When an ordered alloy with Co on 1 of 16 Ru sites in Ru in P63/mmc (neutral Ru15Co cell of symmetry P-6m2) is calculated with PBEsol (remark: may be of another magnetic state), the average cell edge a reduced to the host unit cell is 2.680 Å and the mean c lattice constant per host cell is 4.226 Å.

When an ordered alloy with Sc on 1 of 16 Cu sites in copper in Fm-3m, No. 225 (Cu15Sc cell with Im-3m symmetry, no net charge) is calculated with RPBE, the average cell edge a reduced to the host unit cell is 3.733 Å.